r2SCAN+rVV10 predicts that baddeleyite-type (P21/c) Hf0.5Zr0.5O2 with 6.25% W substitution and 3.12% charge-compensating vacancies, both as a share of cation sites (fully relaxed, single Zr15Hf14W2O64 SQS) has an effective CN of W of 6.1, an average bond length lav of W of 1.960 Å, an effective CN of Hf of 6.7, an average bond length lav of Hf of 2.123 Å, an effective CN of Zr of 6.6 and an average bond length lav of Zr of 2.135 Å.
r2SCAN+rVV10 predicts that W-doped antipolar o-HfO2 (Pbca) with 12.5% W and 6.25% compensating vacancies, both as fractions of the cation sites (fully relaxed, single Hf26W4O64 SQS) has an effective CN of W of 5.7, an average bond length lav of W of 1.950 Å, an effective CN of Hf of 6.7, an average bond length lav of Hf of 2.126 Å, an effective CN of O of 3.1 and an average bond length lav of O of 2.089 Å.
r2SCAN+rVV10 predicts that rutile TiO2 with 1 W for Ti and 2 N for O in 8 formula units (lowest arrangement found, stress-free, space group Cm) (remark: not checked against measurements) has an effective coordination number (ECN) of tungsten of 4.9, a maximum displacement of tungsten atoms from their ideal sites of 0.22 Å, a maximum displacement of oxygen atoms from their ideal sites of 0.05 Å and a maximum displacement of nitrogen atoms from their ideal sites of 0.03 Å.
r2SCAN+rVV10 predicts that Mg/W co-doped tetragonal Hf0.5Zr0.5O2 (P42/nmc) with 3.12% Mg and 3.12% W on the cation sites (fully relaxed, single Hf15Zr15MgWO64 SQS) has an effective CN of W of 4.3, an average bond length lav of W of 1.836 Å, an effective CN of O of 3.2 and an average bond length lav of O of 2.121 Å.
r2SCAN+rVV10 gives Sc-W co-doped m-Hf0.5Zr0.5O2 (P21/c), 6.25 cat% Sc and 3.12 cat% W (fully relaxed, single Zr15Hf14Sc2WO64 SQS) an effective CN of W of 6.3, an average bond length lav of W of 1.968 Å, an effective CN of O of 3.4 and an average bond length lav of O of 2.126 Å.
r2SCAN+rVV10 predicts that rutile TiO2 with 2 Ti replaced by W, plus 1 Ti vacancy, per 8 formula units (lowest in energy of the arrangements tried, relaxed to σij = 0, C2/m space group) (remark: not checked against measurements; its symmetry isn't settled) has an effective coordination number (ECN) of tungsten of 5.2, a maximum displacement of tungsten atoms from their ideal sites of 0.17 Å and a maximum displacement of oxygen atoms from their ideal sites of 0.20 Å.